crystal & case & functional & remark & ¹¹⁵In NQCC (C_Q) [MHz] \\
\hline
amorphous InGaZnO$_{4}$ with a low mass density of 4.75 g cm⁻³ & In atom (bonded to 4 O; to 5 O without the defect; 3.41 Å from the defect) at an O vacancy holding two H (charge +2; as one H on metal and a hydroxyl; the missing O was bonded to 2 In, 1 Ga and 1 Zn; nearest metals Zn at 2.0 Å, Ga at 2.1 Å, In at 2.6 Å, In at 2.7 Å and Ga at 3.3 Å) & HSE06 on r²SCAN geometries & such values missed their lab check, which had only other elements; a learned potential made the glass & -253 \\